DFT results

Compound; Case; Functional; Remark; Result
Si(100)-(2×1), with one H on each dimer atom, then modified (H replaced by I: 1.7 per nm²); recoil ejection of I from the surface, kick along the outward normal to the I atom, which has 1 I-Si bond to the surface and is outermost, 1.18 nm² cell at 0 K; PBEsol on r²SCAN geometries; the same calculation in r2SCAN missed its lab check on differences between elements' cohesive energies; vertical dissociation energy for removing a neutral iodine atom at fixed geometry 3.30 eV
initially bare Al(110), then modified (added Cl: 6.7 per nm²); recoil ejection of Cl from the surface, kick along the outward normal to the Cl atom, which has 1 Cl-Al bond to the surface and is outermost, 0.90 nm² cell at 0 K; r²SCAN+rVV10 on r²SCAN geometries; the same calculation in r2SCAN missed its lab check on differences between elements' cohesive energies; vertical dissociation energy for removing a neutral chlorine atom at fixed geometry 3.83 eV
(111)-oriented copper with 6.1 × 10¹⁴ fluorine atoms/cm² added to its bare surface; recoil ejection of F from the surface, outermost F atom with 3 F-Cu bonds to the surface, recoil along the outward surface normal, 0.66 nm² cell, 0 K; r²SCAN+rVV10 on r²SCAN geometries; the same calculation in r2SCAN missed its lab check on differences between elements' cohesive energies; vertical dissociation energy for removing a neutral fluorine atom at fixed geometry 4.11 eV
TiN(111), with a full layer of F in the places of the next N; recoil ejection of F from the surface, F atom 0.02 Å below the topmost atom, with 3 F-Ti bonds to the surface, recoil along the outward surface normal, 0.93 nm² cell, 0 K; PBEsol on r²SCAN geometries; not checked against measurements; vertical dissociation energy for removing a neutral fluorine atom at fixed geometry 6.65 eV